Simulation summary

Q: What does r²SCAN give for LaBi₃Al₄O₁₂ (Im3̄m) (remark: doubtful: the cell and its end members may not have kept one structure)?
A: The enthalpy of mixing ΔH_mix from the Pm3̄m end members LaAlO₃ and BiAlO₃ is -2.017 meV per atom.

Task: estimate the TPSS result for La₃BiAl₄O₁₂ (Im3̄m) (remark: doubtful: it includes the strain energy of another functional's geometry).
Answer: enthalpy of mixing ΔH_mix from the Pm3̄m end members LaAlO₃ and BiAlO₃ -2.304 meV per atom